DFT results

Formula; Space group; Case; Method; Result; measured
alpha-gallium germanium telluride; -; -; r²SCAN+rVV10; "volumetric mass density 5.40 g/cm³; energy above the convex hull of competing phases -3 meV per atom; cohesive energy 3.48 eV per atom"; density = 5.3 g/cm³ (rhombohedral, directly measured, below X-ray density)
Na2CaAl2Si2B12; I4/mmm; no spin; r²SCAN; "volumetric mass density 2.31 g/cm³; cohesive energy 5.27 eV per atom; density of states at the Fermi energy 0.08 per eV per atom"; -